First-principles data

compound	theory	remark	r(Ti···Cl) of the scissile bond in the transition structure [Å]	rigid-slab imaginary frequency at the first-order saddle point, given as a positive number [1/cm]	total net Bader charge of the adsorbed species in the TS geometry [e]	ZPE correction to Ea,fwd [eV]
formation of Ti(CH3)* and an adsorbed chlorine atom from Ti(CH3)Cl* on silicon-terminated C49-type TiSi2(021) (Miller indices for a < c < b)	rev-vdW-DF2	-	3.30	38	0.14	-0.07
scission of surface-bound Ti(HCl)(NH)Cl into surface-bound Ti(NH)Cl and HCl on the N/Ti termination of TiN(100)	rev-vdW-DF2	freeing the products takes more than this barrier; a reactant or product has no intact minimum	3.26	40	-0.31	0.00